Calculated properties

an isolated pair of neutral Re and Ir atoms, lowest electronic state found, head-on collision, by centre-of-mass energy
functional: scalar-relativistic CCSD(T)
remark: not checked against measurements; lacks spin-orbit coupling, which matters here
distance of closest approach (at 1 eV): 1.797 Å
distance of closest approach (at 3 eV): 1.734 Å
distance of closest approach (at 10 eV): 1.608 Å
distance of closest approach (at 30 eV): 1.439 Å

isolated Lu⁰–Re⁰ atom pair, lowest electronic state found, head-on collision, by centre-of-mass energy
functional: scalar-relativistic MP2
remark: not checked against measurements; lacks spin-orbit coupling, which matters here
distance of closest approach (at 100 eV): 1.181 Å

isolated La⁰–Pb⁰ atom pair, lowest electronic state found, head-on collision, by centre-of-mass energy
functional: scalar-relativistic LDA
remark: not checked against measurements; lacks spin-orbit coupling, which matters here
distance of closest approach (at 1 eV): 2.167 Å
distance of closest approach (at 3 eV): 2.075 Å
distance of closest approach (at 10 eV): 1.886 Å
distance of closest approach (at 30 eV): 1.639 Å
distance of closest approach (at 100 eV): 1.323 Å

an isolated pair of neutral Os and Ir atoms, lowest electronic state found, head-on collision, by centre-of-mass energy
functional: scalar-relativistic r²SCAN
remark: not checked against measurements; lacks spin-orbit coupling, which matters here
distance of closest approach (at 1 eV): 1.759 Å
distance of closest approach (at 3 eV): 1.708 Å
distance of closest approach (at 10 eV): 1.592 Å
distance of closest approach (at 30 eV): 1.433 Å
distance of closest approach (at 100 eV): 1.216 Å